Simulation summary

Within r²SCAN with spin–orbit coupling, orthorhombic Cs2LiAlP2 (Ibam) is found to have a SOC-induced valence-band spin splitting of 0.00 meV, a coefficient α of the SOC-induced valence-band spin splitting of 0.00 eV Å, a conduction-band spin splitting Δc of 0.00 meV and a SOC-induced spin-splitting parameter α (conduction band) of 0.00 eV Å.

tetragonal LiP7 (I41/acd) was studied in DFT-r2SCAN, where its shortest P–P distance equals 2.20 Å and its minimum Li–P interatomic distance equals 2.67 Å.

Within r²SCAN+U+rVV10, monoclinic Mn(NH3)2F2 (C2/m) is found to have an average Bader charge of Mn of 1.58 e, an average Bader charge of N of -1.24 e, an average Bader charge of H of 0.43 e and an average Bader charge of F of -0.84 e.

Within DFT-r2SCAN, Ca2Pt6As (C2/m) is found to have an average Bader charge of Ca of 1.43 e, an average Bader charge of Pt of -0.52 e and an average Bader charge of As of 0.27 e.

Within DFT-r2SCAN, Sr2Ag2Ge (C2/m) is found to have a minimum Ag–Ge interatomic distance of 2.58 Å and a minimum Sr–Ag interatomic distance of 3.24 Å.

Within r²SCAN+rVV10, monoclinic CsKCuCl4 (P21/m) is found to have a calculated band gap Eg of 0.68 eV.

Within DFT-r2SCAN, tetragonal Y3Rh2Ga (P4/mmm) is found to have a calculated band gap Eg of 0.00 eV.

Within r²SCAN+U, monoclinic Zn2MnPuO6 (C2/c) is found to have an average Bader charge of Zn of 1.34 e, an average Bader charge of Mn of 1.84 e, an average Bader charge of Pu of 2.61 e and an average Bader charge of O of -1.19 e.